HSE06 predicts that substitutional chromium on the indium site in ordered In$_{0.5}$Al$_{0.5}$P [P$\bar{4}$m2, No. 115] has a distance from the Cr atom to its nearest neighbour, P (charge +1) of 2.36 Å, a displacement of the Cr atom from the lattice site (charge +1) of 0.02 Å, a distance from the Cr atom to its nearest neighbour, P (charge 0) of 2.40 Å, a displacement of the Cr atom from the lattice site (charge 0) of 0.02 Å, a distance from the Cr atom to its nearest neighbour, P (charge -1) of 2.43 Å and a displacement of the Cr atom from the lattice site (charge -1) of 0.02 Å.